First-principles data

According to r2SCAN+rVV10, a free-standing (001) slab of polar orthorhombic (Pca21) Hf0.5Zr0.5O2 with 4 cation layers (2 O removed per 26 Å² on each side and 2 F added for each one removed, polar axis along [001], Hf and Zr on alternating planes, faces identified by the as-cut polarization) (remark: not checked against measurements; the film left that phase as it relaxed, and what it became depends on the search) has an effective coordination number in cation layer 1, counted from the positively polarized surface of 6.9, an effective coordination number in cation layer 2, counted from the positively polarized surface of 6.7, an effective coordination number in cation layer 3, counted from the positively polarized surface of 6.7 and an effective coordination number in cation layer 4, counted from the positively polarized surface of 6.9.

According to r2SCAN ΔSCF on r2SCAN+rVV10 geometries, a C atom (bonded to O and Ru, and to 2 Ru and Al of the surface; one of 3 alike) of intact adsorbed tricarbonyl(1,3-cyclohexadiene)ruthenium on bare RuAl(110) (coverage 1.00 per nm²) (remark: not checked against measurements) has a core-level C 1s binding-energy shift (relative to C bonded to O and Ru in gaseous Ru(chd)(CO)3, after adding the adsorbate-free surface's work function) of -2.87 eV, an initial-state part of the C 1s shift (relative to C bonded to O and Ru in gaseous Ru(chd)(CO)3, after adding the adsorbate-free surface's work function) of 0.25 eV and a final-state (screening) part of the C 1s shift (relative to C bonded to O and Ru in gaseous Ru(chd)(CO)3, after adding the adsorbate-free surface's work function) of -3.12 eV.

According to HSE06, Mg_i in 2H-tungsten diselenide has a minimum Mg–Se interatomic distance in charge state +2 of 2.59 Å, a minimum Mg–Se interatomic distance in charge state +1 of 2.59 Å and a minimum Mg–Se interatomic distance in charge state 0 of 2.59 Å.

At the LAK ΔSCF on r2SCAN geometries level, a Ga atom (with a share of the trapped electrons; neighbours O at 1.96, 1.97 and 1.97 Å; nearest metal Zn at 2.66 Å; 1.22 Å from the defect) at an O vacancy (charge 0; the missing O was bonded to 2 Ga and 2 Zn; nearest metals Ga at 1.2 Å, Zn at 1.8 Å, Zn at 1.9 Å, Ga at 2.6 Å and Ga at 2.9 Å) in low-density amorphous structure of InGaZnO4 at 5.53 grams per cubic centimetre (remark: not checked against measurements; a learned potential made the glass) shows a ΔE_B(Ga 2p) with respect to the pristine-film Ga average of 0.31 eV.

At the DD-RSH-CAM level, C_O in bixbyite indium oxide (Ia-3) (remark: the host's gap may be too wide) shows a transition level (2+/4+) above E_v of 3.30 eV, a transition level (2+/4+) below E_c of 0.37 eV, a transition level (1-/2+) above E_v of 3.52 eV and a transition level (1-/2+) below E_c of 0.16 eV.

According to transition-state theory on PBE0-D3(BJ), the gas-phase reaction Rh(acac)(cod) + H2 → RhH(cod) + Hacac (acac: acetylacetonato, cod: 1,5-cyclooctadiene) (remark: not checked against measurements; the saddle lies below the separated products; oxidative addition wasn't searched) has a base-10 logarithm of the per-molecule reaction rate in s⁻¹ at 200 °C and p(co-reactant) = 100 Pa of -6.7, a base-10 logarithm of the per-molecule reaction rate in s⁻¹ at 300 °C and p(co-reactant) = 100 Pa of -4.6 and a base-10 logarithm of the per-molecule reaction rate in s⁻¹ at 400 °C and p(co-reactant) = 100 Pa of -3.3.

At the harmonic transition-state theory on rev-vdW-DF2 level, the reaction Al(CH3CH(CH2)CH3)* + H* → Al* + CH3CH(CH3)CH3* on Al-terminated θ-CuAl2(001) (remark: this method missed its lab check on barriers) shows a 300 °C reverse rate constant per site at unit coverages, log10(k/s⁻¹) of -3.0.

At the GGA-PBEsol level, a single Mo adatom on bare α-Al2O3(0001) (unreacted with the surface) (remark: the same calculation in r2SCAN+rVV10 missed its lab check) shows an E_b = E_slab + E_atom − E_slab+atom of 1.59 eV.

At the rev-vdW-DF2 level, Ru(C2H5)(CO)_ads on ruthenium (0001) (remark: some starts fell apart, so it may be short-lived) shows a shortest Ru_ads–Ru_surf distance of 2.41 Å, a closest C(ads)–Ru(surf) contact of 2.06 Å, a closest O(ads)–Ru(surf) contact of 2.32 Å, a longest intra-adsorbate Ru-C bond length of 2.42 Å, a d(C–C) in the adsorbate of 1.50 Å and a d(Ru–H) in the adsorbate of 1.99 Å.

At the harmonic transition-state theory on r2SCAN+rVV10//rev-vdW-DF2 level, *MoO2 → *MoO + *O on Mo3Si(110) (Si-terminated) (remark: the same calculation in rev-vdW-DF2 missed its lab check on barriers) shows a log10 of the forward rate coefficient in s⁻¹ at 200 °C of -0.5, a log10 of the forward rate coefficient in s⁻¹ at 300 °C of 1.8, a log10 of the forward rate coefficient in s⁻¹ at 400 °C of 3.5 and a 300 °C reverse rate constant per site at unit coverages, log10(k/s⁻¹) of 9.6.

According to r2SCAN+rVV10, the reaction N-AlMe2* + N2H4 → N-AlMe(NHNH2)* + CH4 (co-reactant's ligand exchange; following N-H* + AlMe3 → N-AlMe2* + CH4; the grafted Al is bonded to one N and one NH2 of the surface) on AlN(10-10) surface with every top-layer Al capped by one NH2 and every top-layer N capped by one H (surface supercell of 0.93 nm²) has a zero-point energy correction to the adsorption energy before reaction of 0.04 eV and a zero-point energy correction to the reaction energy from the separated reactants to the separated products of -0.03 eV.

At the harmonic transition-state theory on r2SCAN+rVV10//rev-vdW-DF2 level, the reaction Ir(EtCp)(cod)* → Ir(cyclo[CCH2CH2CHCHCH2CH2CH])(EtCp)* + H* on Ir(111) precovered with 5.6 NH per nm² (1.61 nm² cell, cod: 1,5-cyclooctadiene) (remark: the same calculation in rev-vdW-DF2 missed its lab check on clean surfaces' barriers; the layer has a lower arrangement that the search missed; the layer rearranges into a higher form than its reference, and a lower one may exist; the search may have missed a lower arrangement of the layer; any barrier to entering the layer is left out; may be too fast, as any rise to the separated fragments isn't counted) shows a base-10 logarithm of the reaction probability per incident gas molecule at 300 °C, if not blocked by the layer of -2.3.

At the ωB97M-V without VV10//ωB97X-D3(BJ) level, gaseous NiHCl (name: chlorohydridonickel) (remark: not checked against measurements) shows an orientationally averaged static electronic polarizability of 6.72 Å³.

According to r2SCAN + one-dimensional multiphonon theory with HSE06 coupling, Sb on Ga's site in wurtzite GaN (P63mc) (net spin 1 μB at charge +1 and 0 μB at charge 0) (remark: one vibration describes it poorly; from an extrapolated curve; other routes probably dominate; such values missed their lab check badly, and real capture can be far faster) has a σ_p(T = 300 K) for direct multiphonon capture of a hole at a defect of charge 0 of 8.5e-21 cm².

At the r2SCAN+rVV10 level, a C atom (bonded to 3 H and N; one of 10 alike) of intact adsorbed Ta(NMe2)5 on pristine TiN(100) (surface concentration Γ = 0.86 nm⁻²) shows a smallest bond length d(C–H) of 1.08 Å, a longest C–H bond length of 1.11 Å, an interatomic distance between bonded C and N atoms of 1.47 Å and a vertical position with respect to the top non-H surface atom prior to adsorption of 2.7 Å.

According to PBE0-D3(BJ)//ωB97X-D3(BJ), an intermediate of the gas-phase reaction SiCl(CH3)3 + Si(CH3)(OSiH3)3 → Si(CH3)4 + SiCl(OSiH3)3 (singlet, whose only reacting bonds are the old Si-C and the new Si-C; second reactant: a molecular model of a methyl; surface modeled: a low-k organosilicate) (remark: not checked against measurements) has an enthalpy relative to the separated reactants at 298 K of 177.8 kJ/mol.